C54-TiSi2, +2% equibiaxial strain in (001); PBEsol; longest Si–X distance (X = first-shell neighbor): 2.819 Å; (001) out-of-plane strain: -0.464 %
SiGe (Pmma), -1.5% biaxial strain in the (001) plane; r²SCAN; longest Si–X distance (X = first-shell neighbor): 2.386 Å; (001) out-of-plane strain: 1.075 %